Calculated properties

rVV10 run on rhombohedral cadmium(II) iodide (CdI2) in R-3m finished: lattice parameter a = 4.312 Å, c-axis lattice parameter = 40.89 Å, volumetric mass density = 5.543 g/cm³, nearest-neighbor distance averaged over all atoms = 3.043 Å; vs experimental value: CdI2 (phase not stated): density = 5.7 g/cm³ (298 K)